Task: estimate the SevenNet-l3i5 (machine-learned potential) result for Pb2GeSiO8 in Cmm2 (at the lattice parameters of Sn2GeSiO8).
Answer: lowest zone-center optical phonon frequency (negative if imaginary) 38.65 cm^-1

Task: estimate the DFT-PBEsol result for zinc-blende ZnS ((001) plane strained biaxially by +1%, remaining dimensions unchanged).
Answer: lowest zone-center optical phonon frequency (negative if imaginary) 271.4 cm^-1